First-principles data

crystal & symmetry & functional & remark & highest-frequency Γ mode without LO–TO splitting [1/cm] \\
\hline
orthorhombic iron hafnium silicide FeHf₂Si₂ & Immm, No. 71 & SevenNet-0 (machine-learned potential) & without LO-TO splitting & 412 \\